Simulation summary

Q: What does PBEsol (partly with r²SCAN force constants) + T-matrix and Boltzmann transport give for a bismuth dopant on a carbon site in 4H-SiC (4H polytype, C(h) site, q = +1, no phonon-carrier scattering, defect concentration 1×10²⁰ cm⁻³, T = 300 K, RTA) (remark: the same calculation in r2SCAN missed its lab check on dopants that give free carriers; the defect's scattering is probably a little low; from a small supercell, whose images affect the defect strongly)?
A: The phonon frequency (below which 50% of the heat is carried) is 5.6 THz and the phonon mean free path (below which 50% of the heat is carried) is 100 nm.